First-principles data

Task: estimate the r2SCAN meta-GGA result for hydrogen hopping between interstitial positions in 3C-SiC (F$\bar{4}$3m, #216) (path: the lowest for long-range travel, charge +1) (remark: not checked against measurements).
Answer: lowest principal value of the elastic dipole difference, saddle point minus orientation-averaged ground state (positive = expansive) -6.5 eV, middle eigenvalue of ΔP = P$_{saddle}$ − ⟨P$_{ground}$ state⟩, with ⟨ ⟩ the average over orientations (positive for lattice expansion) 1.3 eV and largest eigenvalue of ΔP$_{ij}$ = P$_{ij}$(saddle) − ⟨P$_{ij}$(ground state)⟩ averaged over orientations (positive for lattice expansion) 1.6 eV